r2SCAN+rVV10 predicts that a top Hf atom (originally bonded to 5 O) carrying 3 acnac (the surface has 3 H on its O atoms; acnac = 4-iminopent-2-en-2-olate) on clean a-HfO$_2$ (1.19 nm^2 surface supercell) (remark: crowded by its periodic images; one patch of a glass that a learned potential made) has a QTAIM charge of the Hf atom of 2.70 e, a total ligand charge by Bader partitioning of -2.03 e, a Δz(Hf), outward positive of 2.37 Å, a shortest Hf–surface bond length of 2.03 Å and a no. of Hf-surface bonds left of 2.